r2SCAN gives Tm4Mn4Sn7 (space group I4/mmm) a formation energy per atom of -0.5 eV atom⁻¹. HSE06 gives Sc2V3O8 (space group C2/m) a formation energy per atom of -3.1 eV atom⁻¹. r²SCAN+U predicts that Mo13O33 (space group P1) has a formation energy per atom of -1.9 eV atom⁻¹. r2SCAN gives Mg2Pt3O8 (space group R-3m) a formation energy per atom of -1.3 eV atom⁻¹.